{"compound": "slab model of the antipolar orthorhombic Pbca HfO₂ (211) surface (free-standing, 2 cation layers)", "system": "indices based on a 10.0 × 5.2 × 5.0 Å unit cell, bare surfaces", "method": "r2SCAN+rVV10", "remark": "this method missed its lab check", "surface relaxation of the metal-layer spacing d_1,2 compared with the bulk crystal (first layer outermost, mean of both surfaces) [%]": 0.5}
{"compound": "vacuum-separated Hf₀.₅Zr₀.₅O₂ (1̄01) slab containing 7 cation layers and constructed from the monoclinic structure (space group P21/c)", "system": "alternately stacked hafnium and zirconium planes, uncoated", "method": "r2SCAN+rVV10", "remark": "this method missed its lab check", "surface relaxation of the metal-layer spacing d_1,2 compared with the bulk crystal (first layer outermost, mean of both surfaces) [%]": -12.2, "surface relaxation of the metal-layer spacing d_2,3 compared with the bulk crystal (first layer outermost, mean of both surfaces) [%]": -7.0, "surface relaxation of the metal-layer spacing d_3,4 compared with the bulk crystal (first layer outermost, mean of both surfaces) [%]": -0.2}
{"compound": "unsupported (001) nanosheet comprising 6 cationic layers of t-ZrO₂ (P42/nmc)", "system": "indexed with a = 3.6 Å, b = 3.6 Å, c = 5.2 Å, coverage of 2 NH₃ per 26 Å² on each surface", "method": "r2SCAN+rVV10", "remark": "not checked against measurements; it may have no barrier to the lower form; only metastable", "surface relaxation of the metal-layer spacing d_1,2 compared with the bulk crystal (first layer outermost, mean of both surfaces) [%]": 5.4, "surface relaxation of the metal-layer spacing d_2,3 compared with the bulk crystal (first layer outermost, mean of both surfaces) [%]": 1.0, "surface relaxation of the metal-layer spacing d_3,4 compared with the bulk crystal (first layer outermost, mean of both surfaces) [%]": 0.8}